DFT results

Q: What does Boltzmann equation in r2SCAN, with Ta's mass set to 92.9 give for TaBO4 (I41/amd) (temperature: 300, mass of: Ta, mass: 92.9)?
A: The orientation-averaged phonon thermal conductivity at room temperature from the Boltzmann transport equation using r²SCAN and a modified mass for one element is 47.42 W/(m·K), the r2SCAN Boltzmann-transport lattice thermal conductivity κ$_{l}$ along the best-conducting direction at room temperature after mass substitution on one element is 55.56 W/(m·K), the lattice thermal conductivity along the least conductive direction at room temperature (BTE, r2SCAN, one element's atomic mass modified) is 43.34 W/(m·K), the κ$_{L}$,max/κ$_{L}$,min at room temperature (r²SCAN, BTE, mass of one element modified) is 1.28, the isotopically pure average lattice thermal conductivity at room temperature (r2SCAN, BTE, one element's mass changed) is 47.63 W/(m·K) and the mean relative phonon linewidth at room temperature (BTE, r2SCAN, one element's mass changed) is 0.60 %.

Q: What does Boltzmann equation in r2SCAN, with Mg's mass set to 65.4 give for ZnMgO$_{2}$ (P3m1, No. 156) (temperature: 300, mass of: Mg, mass: 65.4)?
A: The orientation-averaged phonon thermal conductivity at room temperature from the Boltzmann transport equation using r²SCAN and a modified mass for one element is 48.56 W/(m·K), the r2SCAN Boltzmann-transport lattice thermal conductivity κ$_{l}$ along the best-conducting direction at room temperature after mass substitution on one element is 49.88 W/(m·K), the lattice thermal conductivity along the least conductive direction at room temperature (BTE, r2SCAN, one element's atomic mass modified) is 45.92 W/(m·K), the κ$_{L}$,max/κ$_{L}$,min at room temperature (r²SCAN, BTE, mass of one element modified) is 1.09, the isotopically pure average lattice thermal conductivity at room temperature (r2SCAN, BTE, one element's mass changed) is 54.99 W/(m·K) and the mean relative phonon linewidth at room temperature (BTE, r2SCAN, one element's mass changed) is 0.74 %.

Q: What does Boltzmann equation in r2SCAN+rVV10, with P's mass set to 74.9 give for GeAsP (Pbam, No. 55) (temperature: 300, mass of: P, mass: 74.9) (remark: relaxed again to a volume 9% smaller than its try's)?
A: The orientation-averaged phonon thermal conductivity at room temperature from the Boltzmann transport equation using r²SCAN and a modified mass for one element is 13.95 W/(m·K), the r2SCAN Boltzmann-transport lattice thermal conductivity κ$_{l}$ along the best-conducting direction at room temperature after mass substitution on one element is 35.44 W/(m·K), the lattice thermal conductivity along the least conductive direction at room temperature (BTE, r2SCAN, one element's atomic mass modified) is 1.71 W/(m·K), the κ$_{L}$,max/κ$_{L}$,min at room temperature (r²SCAN, BTE, mass of one element modified) is 20.69, the isotopically pure average lattice thermal conductivity at room temperature (r2SCAN, BTE, one element's mass changed) is 14.56 W/(m·K) and the mean relative phonon linewidth at room temperature (BTE, r2SCAN, one element's mass changed) is 0.40 %.

Q: What does Boltzmann equation in r2SCAN, with Be's mass set to 28 give for BeB$_{2}$O$_{4}$ (R-3, No. 148) (temperature: 300, mass of: Be, mass: 28.0)?
A: The orientation-averaged phonon thermal conductivity at room temperature from the Boltzmann transport equation using r²SCAN and a modified mass for one element is 69.48 W/(m·K), the r2SCAN Boltzmann-transport lattice thermal conductivity κ$_{l}$ along the best-conducting direction at room temperature after mass substitution on one element is 89.93 W/(m·K), the lattice thermal conductivity along the least conductive direction at room temperature (BTE, r2SCAN, one element's atomic mass modified) is 59.26 W/(m·K), the κ$_{L}$,max/κ$_{L}$,min at room temperature (r²SCAN, BTE, mass of one element modified) is 1.52, the isotopically pure average lattice thermal conductivity at room temperature (r2SCAN, BTE, one element's mass changed) is 69.95 W/(m·K) and the mean relative phonon linewidth at room temperature (BTE, r2SCAN, one element's mass changed) is 0.36 %.

Task: estimate the Boltzmann equation in r2SCAN+rVV10, with Ce's mass set to 232 result for Li2CeP2 (P-3m1) (temperature: 300, grain: 50, mass of: Ce, mass: 232.0).
Answer: orientation-averaged phonon thermal conductivity at room temperature from the Boltzmann transport equation using r²SCAN and a modified mass for one element 9.23 W/(m·K), r2SCAN Boltzmann-transport lattice thermal conductivity κ$_{l}$ along the best-conducting direction at room temperature after mass substitution on one element 10.75 W/(m·K), lattice thermal conductivity along the least conductive direction at room temperature (BTE, r2SCAN, one element's atomic mass modified) 6.20 W/(m·K), κ$_{L}$,max/κ$_{L}$,min at room temperature (r²SCAN, BTE, mass of one element modified) 1.74, isotopically pure average lattice thermal conductivity at room temperature (r2SCAN, BTE, one element's mass changed) 9.30 W/(m·K) and mean relative phonon linewidth at room temperature (BTE, r2SCAN, one element's mass changed) 1.33 %

Task: estimate the Boltzmann equation in r2SCAN+rVV10, with Be's mass set to 28.1 result for chalcopyrite BeSiAs$_{2}$ (temperature: 300, mass of: Be, mass: 28.1).
Answer: orientation-averaged phonon thermal conductivity at room temperature from the Boltzmann transport equation using r²SCAN and a modified mass for one element 97.23 W/(m·K), r2SCAN Boltzmann-transport lattice thermal conductivity κ$_{l}$ along the best-conducting direction at room temperature after mass substitution on one element 97.95 W/(m·K), lattice thermal conductivity along the least conductive direction at room temperature (BTE, r2SCAN, one element's atomic mass modified) 96.87 W/(m·K), κ$_{L}$,max/κ$_{L}$,min at room temperature (r²SCAN, BTE, mass of one element modified) 1.01, isotopically pure average lattice thermal conductivity at room temperature (r2SCAN, BTE, one element's mass changed) 97.67 W/(m·K) and mean relative phonon linewidth at room temperature (BTE, r2SCAN, one element's mass changed) 0.30 %

Q: What does Boltzmann equation in r2SCAN, with Zn's mass set to 24.3 give for ZnMgSi$_{2}$N$_{4}$ (P2$_{1}$, No. 4) (temperature: 300, grain: 20, mass of: Zn, mass: 24.3)?
A: The orientation-averaged phonon thermal conductivity at room temperature from the Boltzmann transport equation using r²SCAN and a modified mass for one element is 62.27 W/(m·K), the r2SCAN Boltzmann-transport lattice thermal conductivity κ$_{l}$ along the best-conducting direction at room temperature after mass substitution on one element is 64.83 W/(m·K), the lattice thermal conductivity along the least conductive direction at room temperature (BTE, r2SCAN, one element's atomic mass modified) is 59.41 W/(m·K), the κ$_{L}$,max/κ$_{L}$,min at room temperature (r²SCAN, BTE, mass of one element modified) is 1.09, the isotopically pure average lattice thermal conductivity at room temperature (r2SCAN, BTE, one element's mass changed) is 64.31 W/(m·K) and the mean relative phonon linewidth at room temperature (BTE, r2SCAN, one element's mass changed) is 0.46 %.

Task: estimate the Boltzmann equation in r2SCAN, with Re's mass set to 300 result for ReAlSi (I4mm) (temperature: 300, mass of: Re, mass: 300.0).
Answer: orientation-averaged phonon thermal conductivity at room temperature from the Boltzmann transport equation using r²SCAN and a modified mass for one element 23.06 W/(m·K), r2SCAN Boltzmann-transport lattice thermal conductivity κ$_{l}$ along the best-conducting direction at room temperature after mass substitution on one element 23.41 W/(m·K), lattice thermal conductivity along the least conductive direction at room temperature (BTE, r2SCAN, one element's atomic mass modified) 22.37 W/(m·K), κ$_{L}$,max/κ$_{L}$,min at room temperature (r²SCAN, BTE, mass of one element modified) 1.05, isotopically pure average lattice thermal conductivity at room temperature (r2SCAN, BTE, one element's mass changed) 23.32 W/(m·K) and mean relative phonon linewidth at room temperature (BTE, r2SCAN, one element's mass changed) 0.72 %

Task: estimate the Boltzmann equation in r2SCAN, with B's mass set to 27 result for AlBN2 (P-4m2) (temperature: 300, grain: 20, mass of: B, mass: 27.0).
Answer: orientation-averaged phonon thermal conductivity at room temperature from the Boltzmann transport equation using r²SCAN and a modified mass for one element 62.28 W/(m·K), r2SCAN Boltzmann-transport lattice thermal conductivity κ$_{l}$ along the best-conducting direction at room temperature after mass substitution on one element 69.55 W/(m·K), lattice thermal conductivity along the least conductive direction at room temperature (BTE, r2SCAN, one element's atomic mass modified) 47.73 W/(m·K), κ$_{L}$,max/κ$_{L}$,min at room temperature (r²SCAN, BTE, mass of one element modified) 1.46, isotopically pure average lattice thermal conductivity at room temperature (r2SCAN, BTE, one element's mass changed) 68.14 W/(m·K) and mean relative phonon linewidth at room temperature (BTE, r2SCAN, one element's mass changed) 0.72 %

Task: estimate the Boltzmann equation in r2SCAN, with Be's mass set to 112 result for beryllium aluminate (BeAl$_{2}$O$_{4}$) (R-3, No. 148) (temperature: 300, mass of: Be, mass: 112.0).
Answer: orientation-averaged phonon thermal conductivity at room temperature from the Boltzmann transport equation using r²SCAN and a modified mass for one element 21.39 W/(m·K), r2SCAN Boltzmann-transport lattice thermal conductivity κ$_{l}$ along the best-conducting direction at room temperature after mass substitution on one element 27.66 W/(m·K), lattice thermal conductivity along the least conductive direction at room temperature (BTE, r2SCAN, one element's atomic mass modified) 18.25 W/(m·K), κ$_{L}$,max/κ$_{L}$,min at room temperature (r²SCAN, BTE, mass of one element modified) 1.52, isotopically pure average lattice thermal conductivity at room temperature (r2SCAN, BTE, one element's mass changed) 21.40 W/(m·K) and mean relative phonon linewidth at room temperature (BTE, r2SCAN, one element's mass changed) 0.73 %

Q: What does Boltzmann equation in r2SCAN, with Si's mass set to 72.6 give for chalcopyrite-type BeSiP$_{2}$ (temperature: 300, mass of: Si, mass: 72.6)?
A: The orientation-averaged phonon thermal conductivity at room temperature from the Boltzmann transport equation using r²SCAN and a modified mass for one element is 86.86 W/(m·K), the r2SCAN Boltzmann-transport lattice thermal conductivity κ$_{l}$ along the best-conducting direction at room temperature after mass substitution on one element is 92.19 W/(m·K), the lattice thermal conductivity along the least conductive direction at room temperature (BTE, r2SCAN, one element's atomic mass modified) is 84.19 W/(m·K), the κ$_{L}$,max/κ$_{L}$,min at room temperature (r²SCAN, BTE, mass of one element modified) is 1.10, the isotopically pure average lattice thermal conductivity at room temperature (r2SCAN, BTE, one element's mass changed) is 93.66 W/(m·K) and the mean relative phonon linewidth at room temperature (BTE, r2SCAN, one element's mass changed) is 0.22 %.

Task: estimate the Boltzmann equation in r2SCAN+rVV10, with Hg's mass set to 112.4 result for HgCaSi (F-43m, No. 216) (temperature: 300, mass of: Hg, mass: 112.4) (remark: without scattering by electrons).
Answer: orientation-averaged phonon thermal conductivity at room temperature from the Boltzmann transport equation using r²SCAN and a modified mass for one element 1.50 W/(m·K), r2SCAN Boltzmann-transport lattice thermal conductivity κ$_{l}$ along the best-conducting direction at room temperature after mass substitution on one element 1.50 W/(m·K), lattice thermal conductivity along the least conductive direction at room temperature (BTE, r2SCAN, one element's atomic mass modified) 1.50 W/(m·K), κ$_{L}$,max/κ$_{L}$,min at room temperature (r²SCAN, BTE, mass of one element modified) 1.00, isotopically pure average lattice thermal conductivity at room temperature (r2SCAN, BTE, one element's mass changed) 1.51 W/(m·K) and a-axis lattice thermal conductivity κ$_{lat}$ at room temperature with mass substitution on one element (r2SCAN, phonon BTE) 1.50 W/(m·K)

Q: What does Boltzmann equation in r2SCAN, with P's mass set to 14 give for MnGeP2 (I-42d) (temperature: 300, mass of: P, mass: 14.0) (remark: without scattering by spins)?
A: The orientation-averaged phonon thermal conductivity at room temperature from the Boltzmann transport equation using r²SCAN and a modified mass for one element is 18.55 W/(m·K), the r2SCAN Boltzmann-transport lattice thermal conductivity κ$_{l}$ along the best-conducting direction at room temperature after mass substitution on one element is 19.57 W/(m·K), the lattice thermal conductivity along the least conductive direction at room temperature (BTE, r2SCAN, one element's atomic mass modified) is 18.04 W/(m·K), the κ$_{L}$,max/κ$_{L}$,min at room temperature (r²SCAN, BTE, mass of one element modified) is 1.09, the isotopically pure average lattice thermal conductivity at room temperature (r2SCAN, BTE, one element's mass changed) is 19.44 W/(m·K) and the a-axis lattice thermal conductivity κ$_{lat}$ at room temperature with mass substitution on one element (r2SCAN, phonon BTE) is 18.04 W/(m·K).

Task: estimate the Boltzmann equation in r2SCAN, with Bi's mass set to 121.8 result for SnCd$_{3}$Cu$_{9}$Bi$_{3}$S$_{13}$ (R3, No. 146) (temperature: 300, mass of: Bi, mass: 121.8).
Answer: orientation-averaged phonon thermal conductivity at room temperature from the Boltzmann transport equation using r²SCAN and a modified mass for one element 0.84 W/(m·K), r2SCAN Boltzmann-transport lattice thermal conductivity κ$_{l}$ along the best-conducting direction at room temperature after mass substitution on one element 0.85 W/(m·K), lattice thermal conductivity along the least conductive direction at room temperature (BTE, r2SCAN, one element's atomic mass modified) 0.84 W/(m·K), κ$_{L}$,max/κ$_{L}$,min at room temperature (r²SCAN, BTE, mass of one element modified) 1.01, isotopically pure average lattice thermal conductivity at room temperature (r2SCAN, BTE, one element's mass changed) 0.84 W/(m·K) and mean relative phonon linewidth at room temperature (BTE, r2SCAN, one element's mass changed) 4.70 %

Q: What does Boltzmann equation in r2SCAN, with Sc's mass set to 175 give for V$_{2}$ScAgTe$_{4}$ (P2$_{1}$/m, No. 11) (temperature: 300, mass of: Sc, mass: 175.0) (remark: without scattering by spins)?
A: The orientation-averaged phonon thermal conductivity at room temperature from the Boltzmann transport equation using r²SCAN and a modified mass for one element is 0.73 W/(m·K), the r2SCAN Boltzmann-transport lattice thermal conductivity κ$_{l}$ along the best-conducting direction at room temperature after mass substitution on one element is 0.91 W/(m·K), the lattice thermal conductivity along the least conductive direction at room temperature (BTE, r2SCAN, one element's atomic mass modified) is 0.51 W/(m·K), the κ$_{L}$,max/κ$_{L}$,min at room temperature (r²SCAN, BTE, mass of one element modified) is 1.79, the isotopically pure average lattice thermal conductivity at room temperature (r2SCAN, BTE, one element's mass changed) is 0.73 W/(m·K) and the a-axis lattice thermal conductivity κ$_{lat}$ at room temperature with mass substitution on one element (r2SCAN, phonon BTE) is 0.75 W/(m·K).

Task: estimate the Boltzmann equation in r2SCAN, with Pb's mass set to 40 result for PbWO4-III (P21/c) (temperature: 300, mass of: Pb, mass: 40.0).
Answer: orientation-averaged phonon thermal conductivity at room temperature from the Boltzmann transport equation using r²SCAN and a modified mass for one element 1.02 W/(m·K), r2SCAN Boltzmann-transport lattice thermal conductivity κ$_{l}$ along the best-conducting direction at room temperature after mass substitution on one element 1.21 W/(m·K), lattice thermal conductivity along the least conductive direction at room temperature (BTE, r2SCAN, one element's atomic mass modified) 0.82 W/(m·K), κ$_{L}$,max/κ$_{L}$,min at room temperature (r²SCAN, BTE, mass of one element modified) 1.48, isotopically pure average lattice thermal conductivity at room temperature (r2SCAN, BTE, one element's mass changed) 1.02 W/(m·K) and mean relative phonon linewidth at room temperature (BTE, r2SCAN, one element's mass changed) 6.26 %

Task: estimate the Boltzmann equation in r2SCAN, with Ba's mass set to 87.6 result for barium aluminum niobate (Ba$_{2}$AlNbO$_{6}$) (Fm-3m, No. 225) (temperature: 300, mass of: Ba, mass: 87.6).
Answer: orientation-averaged phonon thermal conductivity at room temperature from the Boltzmann transport equation using r²SCAN and a modified mass for one element 9.00 W/(m·K), r2SCAN Boltzmann-transport lattice thermal conductivity κ$_{l}$ along the best-conducting direction at room temperature after mass substitution on one element 9.00 W/(m·K), lattice thermal conductivity along the least conductive direction at room temperature (BTE, r2SCAN, one element's atomic mass modified) 9.00 W/(m·K), κ$_{L}$,max/κ$_{L}$,min at room temperature (r²SCAN, BTE, mass of one element modified) 1.00, isotopically pure average lattice thermal conductivity at room temperature (r2SCAN, BTE, one element's mass changed) 9.03 W/(m·K) and mean relative phonon linewidth at room temperature (BTE, r2SCAN, one element's mass changed) 1.98 %

Task: estimate the Boltzmann equation in r2SCAN, with Li's mass set to 63.5 result for LiZnInP2 (P-4m2) (temperature: 300, mass of: Li, mass: 63.5).
Answer: orientation-averaged phonon thermal conductivity at room temperature from the Boltzmann transport equation using r²SCAN and a modified mass for one element 8.26 W/(m·K), r2SCAN Boltzmann-transport lattice thermal conductivity κ$_{l}$ along the best-conducting direction at room temperature after mass substitution on one element 8.79 W/(m·K), lattice thermal conductivity along the least conductive direction at room temperature (BTE, r2SCAN, one element's atomic mass modified) 7.21 W/(m·K), κ$_{L}$,max/κ$_{L}$,min at room temperature (r²SCAN, BTE, mass of one element modified) 1.22, isotopically pure average lattice thermal conductivity at room temperature (r2SCAN, BTE, one element's mass changed) 8.73 W/(m·K) and mean relative phonon linewidth at room temperature (BTE, r2SCAN, one element's mass changed) 1.18 %

Task: estimate the Boltzmann equation in r2SCAN+rVV10, with Sn's mass set to 72.6 result for SnGeSeS (Pmc2$_{1}$, No. 26) (temperature: 300, mass of: Sn, mass: 72.6).
Answer: orientation-averaged phonon thermal conductivity at room temperature from the Boltzmann transport equation using r²SCAN and a modified mass for one element 2.52 W/(m·K), r2SCAN Boltzmann-transport lattice thermal conductivity κ$_{l}$ along the best-conducting direction at room temperature after mass substitution on one element 4.53 W/(m·K), lattice thermal conductivity along the least conductive direction at room temperature (BTE, r2SCAN, one element's atomic mass modified) 1.27 W/(m·K), κ$_{L}$,max/κ$_{L}$,min at room temperature (r²SCAN, BTE, mass of one element modified) 3.57, isotopically pure average lattice thermal conductivity at room temperature (r2SCAN, BTE, one element's mass changed) 2.58 W/(m·K) and mean relative phonon linewidth at room temperature (BTE, r2SCAN, one element's mass changed) 1.90 %

Q: What does Boltzmann equation in r2SCAN+rVV10, with Pt's mass set to 58.7 give for PtSiS (P2$_{1}$3, No. 198) (temperature: 300, mass of: Pt, mass: 58.7)?
A: The orientation-averaged phonon thermal conductivity at room temperature from the Boltzmann transport equation using r²SCAN and a modified mass for one element is 42.18 W/(m·K), the r2SCAN Boltzmann-transport lattice thermal conductivity κ$_{l}$ along the best-conducting direction at room temperature after mass substitution on one element is 42.18 W/(m·K), the lattice thermal conductivity along the least conductive direction at room temperature (BTE, r2SCAN, one element's atomic mass modified) is 42.18 W/(m·K), the κ$_{L}$,max/κ$_{L}$,min at room temperature (r²SCAN, BTE, mass of one element modified) is 1.00, the isotopically pure average lattice thermal conductivity at room temperature (r2SCAN, BTE, one element's mass changed) is 43.43 W/(m·K) and the mean relative phonon linewidth at room temperature (BTE, r2SCAN, one element's mass changed) is 0.20 %.

Task: estimate the Boltzmann equation in r2SCAN, with Sb's mass set to 50 result for wurtzite-derived Mg$_{2}$SbN$_{3}$ (temperature: 300, mass of: Sb, mass: 50.0).
Answer: orientation-averaged phonon thermal conductivity at room temperature from the Boltzmann transport equation using r²SCAN and a modified mass for one element 55.73 W/(m·K), r2SCAN Boltzmann-transport lattice thermal conductivity κ$_{l}$ along the best-conducting direction at room temperature after mass substitution on one element 64.61 W/(m·K), lattice thermal conductivity along the least conductive direction at room temperature (BTE, r2SCAN, one element's atomic mass modified) 48.77 W/(m·K), κ$_{L}$,max/κ$_{L}$,min at room temperature (r²SCAN, BTE, mass of one element modified) 1.32, isotopically pure average lattice thermal conductivity at room temperature (r2SCAN, BTE, one element's mass changed) 58.70 W/(m·K) and mean relative phonon linewidth at room temperature (BTE, r2SCAN, one element's mass changed) 0.44 %

Q: What does Boltzmann equation in r2SCAN, with Au's mass set to 63.5 give for Li2AuTaTe4 (P-42m) (temperature: 300, mass of: Au, mass: 63.5)?
A: The orientation-averaged phonon thermal conductivity at room temperature from the Boltzmann transport equation using r²SCAN and a modified mass for one element is 2.33 W/(m·K), the r2SCAN Boltzmann-transport lattice thermal conductivity κ$_{l}$ along the best-conducting direction at room temperature after mass substitution on one element is 3.83 W/(m·K), the lattice thermal conductivity along the least conductive direction at room temperature (BTE, r2SCAN, one element's atomic mass modified) is 1.58 W/(m·K), the κ$_{L}$,max/κ$_{L}$,min at room temperature (r²SCAN, BTE, mass of one element modified) is 2.42, the isotopically pure average lattice thermal conductivity at room temperature (r2SCAN, BTE, one element's mass changed) is 2.35 W/(m·K) and the mean relative phonon linewidth at room temperature (BTE, r2SCAN, one element's mass changed) is 3.19 %.

Q: What does Boltzmann equation in r2SCAN, with Y's mass set to 45 give for Zr$_{3}$Y$_{4}$O$_{12}$ (P-1, No. 2) (temperature: 300, mass of: Y, mass: 45.0)?
A: The orientation-averaged phonon thermal conductivity at room temperature from the Boltzmann transport equation using r²SCAN and a modified mass for one element is 6.32 W/(m·K), the r2SCAN Boltzmann-transport lattice thermal conductivity κ$_{l}$ along the best-conducting direction at room temperature after mass substitution on one element is 7.54 W/(m·K), the lattice thermal conductivity along the least conductive direction at room temperature (BTE, r2SCAN, one element's atomic mass modified) is 5.37 W/(m·K), the κ$_{L}$,max/κ$_{L}$,min at room temperature (r²SCAN, BTE, mass of one element modified) is 1.40, the isotopically pure average lattice thermal conductivity at room temperature (r2SCAN, BTE, one element's mass changed) is 6.35 W/(m·K) and the mean relative phonon linewidth at room temperature (BTE, r2SCAN, one element's mass changed) is 1.85 %.

Q: What does Boltzmann equation in r2SCAN, with Be's mass set to 27 give for Al$_{2}$BeSiN$_{4}$ (I-4, No. 82) (temperature: 300, grain: 20, mass of: Be, mass: 27.0)?
A: The orientation-averaged phonon thermal conductivity at room temperature from the Boltzmann transport equation using r²SCAN and a modified mass for one element is 82.15 W/(m·K), the r2SCAN Boltzmann-transport lattice thermal conductivity κ$_{l}$ along the best-conducting direction at room temperature after mass substitution on one element is 84.82 W/(m·K), the lattice thermal conductivity along the least conductive direction at room temperature (BTE, r2SCAN, one element's atomic mass modified) is 76.81 W/(m·K), the κ$_{L}$,max/κ$_{L}$,min at room temperature (r²SCAN, BTE, mass of one element modified) is 1.10, the isotopically pure average lattice thermal conductivity at room temperature (r2SCAN, BTE, one element's mass changed) is 82.55 W/(m·K) and the mean relative phonon linewidth at room temperature (BTE, r2SCAN, one element's mass changed) is 0.30 %.

Q: What does Boltzmann equation in r2SCAN, with Ge's mass set to 118.7 give for zinc germanium nitride (ZnGeN$_{2}$) (Pmc2$_{1}$, No. 26) (temperature: 300, grain: 20, mass of: Ge, mass: 118.7)?
A: The orientation-averaged phonon thermal conductivity at room temperature from the Boltzmann transport equation using r²SCAN and a modified mass for one element is 74.90 W/(m·K), the r2SCAN Boltzmann-transport lattice thermal conductivity κ$_{l}$ along the best-conducting direction at room temperature after mass substitution on one element is 86.90 W/(m·K), the lattice thermal conductivity along the least conductive direction at room temperature (BTE, r2SCAN, one element's atomic mass modified) is 59.86 W/(m·K), the κ$_{L}$,max/κ$_{L}$,min at room temperature (r²SCAN, BTE, mass of one element modified) is 1.45, the isotopically pure average lattice thermal conductivity at room temperature (r2SCAN, BTE, one element's mass changed) is 92.63 W/(m·K) and the mean relative phonon linewidth at room temperature (BTE, r2SCAN, one element's mass changed) is 0.40 %.

Q: What does Boltzmann equation in r2SCAN+rVV10, with Te's mass set to 111.4 give for 2H-tungsten ditelluride (temperature: 300, mass of: Te, mass: 111.4) (remark: relaxed again to a c axis 7% shorter than its try's)?
A: The orientation-averaged phonon thermal conductivity at room temperature from the Boltzmann transport equation using r²SCAN and a modified mass for one element is 19.23 W/(m·K), the r2SCAN Boltzmann-transport lattice thermal conductivity κ$_{l}$ along the best-conducting direction at room temperature after mass substitution on one element is 27.63 W/(m·K), the lattice thermal conductivity along the least conductive direction at room temperature (BTE, r2SCAN, one element's atomic mass modified) is 2.44 W/(m·K), the κ$_{L}$,max/κ$_{L}$,min at room temperature (r²SCAN, BTE, mass of one element modified) is 11.34, the isotopically pure average lattice thermal conductivity at room temperature (r2SCAN, BTE, one element's mass changed) is 19.93 W/(m·K) and the mean relative phonon linewidth at room temperature (BTE, r2SCAN, one element's mass changed) is 0.30 %.

Q: What does Boltzmann equation in r2SCAN, with Al's mass set to 69.7 give for CuAu-ordered AlGaN$_{2}$ (P-4m2, No. 115) (temperature: 300, mass of: Al, mass: 69.7)?
A: The orientation-averaged phonon thermal conductivity at room temperature from the Boltzmann transport equation using r²SCAN and a modified mass for one element is 226.00 W/(m·K), the r2SCAN Boltzmann-transport lattice thermal conductivity κ$_{l}$ along the best-conducting direction at room temperature after mass substitution on one element is 231.11 W/(m·K), the lattice thermal conductivity along the least conductive direction at room temperature (BTE, r2SCAN, one element's atomic mass modified) is 215.78 W/(m·K), the κ$_{L}$,max/κ$_{L}$,min at room temperature (r²SCAN, BTE, mass of one element modified) is 1.07, the isotopically pure average lattice thermal conductivity at room temperature (r2SCAN, BTE, one element's mass changed) is 284.84 W/(m·K) and the mean relative phonon linewidth at room temperature (BTE, r2SCAN, one element's mass changed) is 0.18 %.

Q: What does Boltzmann equation in r2SCAN, with Ge's mass set to 28.1 give for chalcopyrite BeGeN$_{2}$ (temperature: 300, mass of: Ge, mass: 28.1)?
A: The orientation-averaged phonon thermal conductivity at room temperature from the Boltzmann transport equation using r²SCAN and a modified mass for one element is 132.52 W/(m·K), the r2SCAN Boltzmann-transport lattice thermal conductivity κ$_{l}$ along the best-conducting direction at room temperature after mass substitution on one element is 145.53 W/(m·K), the lattice thermal conductivity along the least conductive direction at room temperature (BTE, r2SCAN, one element's atomic mass modified) is 126.02 W/(m·K), the κ$_{L}$,max/κ$_{L}$,min at room temperature (r²SCAN, BTE, mass of one element modified) is 1.15, the isotopically pure average lattice thermal conductivity at room temperature (r2SCAN, BTE, one element's mass changed) is 146.21 W/(m·K) and the mean relative phonon linewidth at room temperature (BTE, r2SCAN, one element's mass changed) is 0.17 %.

Task: estimate the Boltzmann equation in r2SCAN+rVV10, with Cs's mass set to 204.4 result for SnMgCs$_{2}$Te$_{4}$ (I-42m, No. 121) (temperature: 300, mass of: Cs, mass: 204.4).
Answer: orientation-averaged phonon thermal conductivity at room temperature from the Boltzmann transport equation using r²SCAN and a modified mass for one element 0.97 W/(m·K), r2SCAN Boltzmann-transport lattice thermal conductivity κ$_{l}$ along the best-conducting direction at room temperature after mass substitution on one element 1.45 W/(m·K), lattice thermal conductivity along the least conductive direction at room temperature (BTE, r2SCAN, one element's atomic mass modified) 0.72 W/(m·K), κ$_{L}$,max/κ$_{L}$,min at room temperature (r²SCAN, BTE, mass of one element modified) 2.01, isotopically pure average lattice thermal conductivity at room temperature (r2SCAN, BTE, one element's mass changed) 0.98 W/(m·K) and mean relative phonon linewidth at room temperature (BTE, r2SCAN, one element's mass changed) 2.28 %

Q: What does Boltzmann equation in r2SCAN, with Ba's mass set to 87.6 give for barium aluminum tantalate (Ba$_{2}$AlTaO$_{6}$) (Fm-3m, No. 225) (temperature: 300, mass of: Ba, mass: 87.6)?
A: The orientation-averaged phonon thermal conductivity at room temperature from the Boltzmann transport equation using r²SCAN and a modified mass for one element is 7.90 W/(m·K), the r2SCAN Boltzmann-transport lattice thermal conductivity κ$_{l}$ along the best-conducting direction at room temperature after mass substitution on one element is 7.90 W/(m·K), the lattice thermal conductivity along the least conductive direction at room temperature (BTE, r2SCAN, one element's atomic mass modified) is 7.90 W/(m·K), the κ$_{L}$,max/κ$_{L}$,min at room temperature (r²SCAN, BTE, mass of one element modified) is 1.00, the isotopically pure average lattice thermal conductivity at room temperature (r2SCAN, BTE, one element's mass changed) is 7.92 W/(m·K) and the mean relative phonon linewidth at room temperature (BTE, r2SCAN, one element's mass changed) is 1.84 %.

Q: What does Boltzmann equation in r2SCAN, with K's mass set to 30 give for K3Ga3Sn12Ge8 (Pm-3n) (temperature: 300, mass of: K, mass: 30.0)?
A: The orientation-averaged phonon thermal conductivity at room temperature from the Boltzmann transport equation using r²SCAN and a modified mass for one element is 1.37 W/(m·K), the r2SCAN Boltzmann-transport lattice thermal conductivity κ$_{l}$ along the best-conducting direction at room temperature after mass substitution on one element is 1.37 W/(m·K), the lattice thermal conductivity along the least conductive direction at room temperature (BTE, r2SCAN, one element's atomic mass modified) is 1.37 W/(m·K), the κ$_{L}$,max/κ$_{L}$,min at room temperature (r²SCAN, BTE, mass of one element modified) is 1.00, the isotopically pure average lattice thermal conductivity at room temperature (r2SCAN, BTE, one element's mass changed) is 1.38 W/(m·K) and the mean relative phonon linewidth at room temperature (BTE, r2SCAN, one element's mass changed) is 3.75 %.

Task: estimate the Boltzmann equation in r2SCAN+rVV10, with Be's mass set to 1 result for B3 beryllium selenide (temperature: 300, mass of: Be, mass: 1.0).
Answer: orientation-averaged phonon thermal conductivity at room temperature from the Boltzmann transport equation using r²SCAN and a modified mass for one element 135.69 W/(m·K), r2SCAN Boltzmann-transport lattice thermal conductivity κ$_{l}$ along the best-conducting direction at room temperature after mass substitution on one element 135.69 W/(m·K), lattice thermal conductivity along the least conductive direction at room temperature (BTE, r2SCAN, one element's atomic mass modified) 135.69 W/(m·K), κ$_{L}$,max/κ$_{L}$,min at room temperature (r²SCAN, BTE, mass of one element modified) 1.00, isotopically pure average lattice thermal conductivity at room temperature (r2SCAN, BTE, one element's mass changed) 806.37 W/(m·K) and mean relative phonon linewidth at room temperature (BTE, r2SCAN, one element's mass changed) 0.07 %